hexagonal RbSrSb (No. 194), on the lattice of KSrSb
functional: PBEsol+D3
calculated bandgap: 0.47 eV

orthorhombic KCr2F7 (No. 65)
functional: HSE12s
remark: not the ground state
calculated bandgap: 4.49 eV

monoclinic Ba2SnIn (No. 8), -4.5% uniaxial strain along [100]
functional: hybrid DFT (HSE06)
calculated bandgap: 0.00 eV

monoclinic Ga5AlN2Sb4 (No. 5)
functional: DFT (PBEsol)
calculated bandgap: 0.00 eV

ilmenite-type LiNbO3 (R-3), +2.25% uniaxial strain along [1-100], other dimensions held
functional: RS-DDH
calculated bandgap: 6.10 eV
measured: unstrained LiNbO3 (trigonal, R3c): band gap = 4.2 eV (single crystal)

ThCuPO (P4/nmm), -1% biaxial strain in the (110) plane
functional: hybrid DFT (HSE06)
calculated bandgap: 0.00 eV

KLiNb2Se6 (R3)
functional: hybrid DFT (HSE06)
calculated bandgap: 1.22 eV

cubic Ba2ZrPdO6 (No. 225)
functional: CAM-B3LYP
calculated bandgap: 5.97 eV

triclinic AlSe2 (No. 2), on the lattice of AlS2
functional: HSE06+D3
calculated bandgap: 1.59 eV

trigonal In3Ag2Co2Sb3 (No. 156), -2.4% uniaxial strain along [1-100]
functional: MS-PBEl
calculated bandgap: 0.00 eV

tetragonal Pb3MgS4 (No. 123), +3% biaxial strain in the (001) plane
functional: SCAN0
calculated bandgap: 1.79 eV

tetragonal MnSn2 (No. 140), -1.2% biaxial strain in the (110) plane
functional: DFT (r2SCAN)
calculated bandgap: 0.00 eV

CaSr2PdO5 (Immm), on the lattice of BaSr2PdO5
functional: PBEsol+DMFT
remark: doubtful: the differences between the cells may be largely numerical noise or rounding
calculated bandgap: 1.11 eV

monoclinic IrCo2Cu2Al5 (No. 12)
functional: DFT (r2SCAN)
calculated bandgap: 0.00 eV

rhombohedral Sc4PdPt2Ga (No. 166), +1.5% uniaxial strain along [0001]
functional: hybrid DFT (HSE06)
calculated bandgap: 0.00 eV

trigonal Ge2W2S3Se5 (No. 156)
functional: r2SCAN+rVV10
calculated bandgap: 0.00 eV